{"formula": "HfO2/SiO2 bilayer on (001) silicon", "case": "Si dangling bond (backed by two Si and one O) (charge 0; spin moment 1 μB; 0.5 Å into the Si from the Si/SiO2 interface at the channel's lower face; nearest its centre are Si at 0.0 Å, O at 1.6 Å and Si at 2.3 Å) in a stack", "xc": "PBEsol on HSE06 geometries", "remark": "atoms' shifts narrowly missed their lab check; one small model of the interface", "defect-induced initial-state Si 2p core-level shift for one atom 3.8 Å from the defect center [eV]": 0.01, "defect-induced initial-state Si 2p binding-energy shift averaged over 2 atoms 3.9 Å from the defect center [eV]": 0.00, "defect-induced initial-state Si 2p core-level shift for one atom 4.1 Å from the defect center [eV]": 0.00, "defect-induced initial-state O 1s binding-energy shift averaged over 3 atoms 4.2 Å from the defect center [eV]": 0.00, "defect-induced initial-state Si 2p core-level shift for one atom 4.2 Å from the defect center [eV]": 0.01, "defect-induced initial-state Si 2p binding-energy shift averaged over 2 atoms 4.3 Å from the defect center [eV]": 0.01}
{"formula": "SiO2 on Si(110)", "case": "Si vacancy (charge -1; spin moment 1 μB; 6.7 Å into the Si from the interface; nearest its centre are Si at 1.9 Å, Si at 1.9 Å and Si at 2.1 Å) in a stack", "xc": "PBEsol on HSE06 geometries", "remark": "atoms' shifts narrowly missed their lab check; one small model of the interface", "initial-state Si 2p binding-energy shift caused by the defect (mean over 7 atoms 3.8 Å from the defect's centre, the 2nd highest in value of 3 sorts there) [eV]": -0.35, "defect-induced ΔE_B(Si 2p) (initial state, one atom 3.8 Å from the defect center, highest of 3 distinct values there) [eV]": -0.31, "defect-induced initial-state Si 2p core-level shift for one atom 4.3 Å from the defect center [eV]": -0.32}
{"formula": "heterostructure of SiO2 on 4H-SiC with (11-20) substrate orientation", "case": "Si dangling bond (backed by three C) (charge 0; spin moment 1 μB; 0.8 Å into the 4H-SiC from the interface; nearest its centre are Si at 0.0 Å, C at 1.8 Å and C at 1.9 Å) in a stack", "xc": "PBEsol on HSE06 geometries", "remark": "atoms' shifts narrowly missed their lab check; one small model of the interface", "defect-induced initial-state Si 2p core-level shift for one atom 0.0 Å from the defect center [eV]": 0.25, "defect-induced initial-state C 1s core-level shift for one atom 1.8 Å from the defect center [eV]": 0.13, "defect-induced initial-state C 1s binding-energy shift averaged over 2 atoms 1.9 Å from the defect center [eV]": 0.12, "defect-induced initial-state O 1s core-level shift for one atom 2.4 Å from the defect center [eV]": -0.03, "defect-induced initial-state Si 2p core-level shift for one atom 2.7 Å from the defect center [eV]": 0.01, "defect-induced initial-state Si 2p core-level shift for one atom 2.9 Å from the defect center [eV]": 0.00}
{"formula": "SiO2 on the (110) surface of Si0.75Ge0.25 constrained in plane to the silicon lattice", "case": "interstitial H (charge -1; at the interface; nearest its centre are H at 0.0 Å, Si at 1.5 Å and O at 2.7 Å) in a stack", "xc": "PBEsol on HSE06 geometries", "remark": "atoms' shifts narrowly missed their lab check; one small model of the interface", "defect-induced initial-state Si 2p core-level shift for one atom 1.5 Å from the defect center [eV]": -1.40, "defect-induced O 1s XPS binding energy shift in the initial-state approximation for the one atom of the lower-valued of 2 types located 2.7 Å from the center of the defect [eV]": -0.76, "defect-induced initial-state O 1s binding-energy shift for one atom 2.7 Å from the defect center (higher-valued of 2 site types at that distance) [eV]": -0.06, "defect-induced initial-state O 1s core-level shift for one atom 2.8 Å from the defect center [eV]": -0.22, "defect-induced initial-state Si 2p core-level shift for one atom 2.9 Å from the defect center [eV]": -0.61, "defect-induced Si 2p XPS binding energy shift in the initial-state approximation for the one atom of the lower-valued of 2 types located 3.1 Å from the center of the defect [eV]": -0.29}